DFT results

## Ag2Cd3P10 (R3m), interstitial H, in the growth that favours it most
r2SCAN with HSE06 band edges results
ΔE$_f$(q = +1) with the Fermi energy at the VBM: 0.78 eV
ΔE$_f$(q = -1) with the Fermi energy at the VBM: 2.91 eV

## Sr3SnAs4 (Pnma), interstitial H, in the growth that favours it most
r2SCAN+rVV10 with HSE06 band edges results
ΔE$_f$(q = +1) with the Fermi energy at the VBM: 0.85 eV
ΔE$_f$(q = -1) with the Fermi energy at the VBM: 1.80 eV